Calculated properties

Crystal  Space group  Case  Method  Result
tetragonal Cu7 N16 P8 Pd1  No. 82  -  B3LYP  formation energy -0.10 eV per atom
Ag7CuMg16Ga8Te32  I-42m  (110) surface  DFT (r2SCAN)  surface energy 0.33 J/m²
hexagonal platinum titanium nitride (PtTi₃N₂)  No. 194  (202̄1) slab  DFT (r2SCAN)  surface energy 1.90 J/m²
monoclinic Al1 B2 Bi1 O6  No. 5  -  DFT (r2SCAN)  magnetic moment 0.00 μB per atom
orthorhombic Eu-Mg-Pd compound EuMgPd  No. 62  H interstitial (Hᵢ)  DFT (r2SCAN)  binding energy of one added H atom 0.23 eV; volume that one added H atom takes up 3.2 Å³; change of the cell's net moment with one H atom added -0.06 μB
CClF3  Cmc21  -  r2SCAN+rVV10  depth of the self-trapped hole's level 1.86 eV; hole self-trapping energy 0.59 eV; hole hopping barrier 0.077 eV
rhombohedral B2 Mg1 O6 Zr1  No. 148  -  G0W0 from r2SCAN (with r2SCAN's spin-orbit coupling added)  computed least direct gap by G0W0 with spin-orbit coupling 7.36 eV; computed excess of the least direct gap over the band gap by G0W0 with spin-orbit coupling 0.11 eV
rhombohedral Pr-Au-Al compound PrAuAl₂  No. 166  (0001) slab  DFT (r2SCAN)  adsorption energy of whole CH4 in r2SCAN -0.23 eV